Simulation summary

## Sr2ZrRuO6 (C2/m), +1.5% uniaxial strain along [100]
DFT-PBEsol results
near-Fermi-level density of states (DOS, window half-width ≈ 0.2 eV): 0.260 states/eV per atom
degree of spin polarisation around EF: -94.90 %
largest local magnetic moment (spin contribution): 1.065 Bohr magnetons
total energy per atom referenced to zero strain: 1.685 meV/atom
longitudinal stress in uniaxial tension (+) or compression (−): 2.884 GPa